Simulation summary

amorphous In-Ga oxide (In:Ga = 3:1), O atom (of a hydroxyl; neighbours In at 2.18 Å (which has 6 O), In at 2.21 Å (5 O), In at 2.24 Å (6 O); H at 0.988 Å; 0.99 Å from the defect) at interstitial H (charge +1; as a hydroxyl; nearest metals In at 2.5 Å, In at 2.6 Å, In at 2.8 Å, In at 2.9 Å and In at 2.9 Å) by r2SCAN ΔSCF (remark: a learned potential made the glass; without the cell's charged background, about 0.2 eV higher per unit of positive charge) -> ΔEB(O 1s) with respect to the pristine-film O average 1.74 eV
gas-phase negative ion formation via e⁻ + BHCl2 → BHCl⁻ + Cl by ωB97M-V//ωB97X-D3(BJ) (remark: not checked against measurements) -> thermochemical reaction threshold ΔE(0 K) 4.56 eV